Calculated properties

1. tetragonal FeLaAsN (P4/nmm): r²SCAN crystallographic density D$_{x}$ 5.99 g cm⁻³, cohesive energy of the solid 4.80 eV/atom
2. KNa3O2 (I-42d): HSE06 cell volume per atom 16.1 Å³ per atom